{"compound": "bare W(110)", "system": "surface W atom (bonded to 10 W, and to F of the adsorbate; 0.1 Å above the adsorbate-free surface's top heavy atom) beside intact adsorbed HF, coverage 0.88 per nm²", "method": "r2SCAN ΔSCF on r2SCAN+rVV10 geometries", "remark": "its lab check passed, but had no case like this; at best metastable, as a reacted form is lower", "BE(W 4f7/2) relative to the Fermi edge with single-line experimental calibration [eV]": 31.33, "tungsten 4f7/2 core-electron binding energy shift (ΔCEBE) from the same level in the substrate [eV]": -0.06, "W 4f7/2 BE shift from the substrate line (initial-state part only) [eV]": 0.12, "final-state contribution to the W 4f7/2 core-level shift relative to the substrate peak [eV]": -0.18}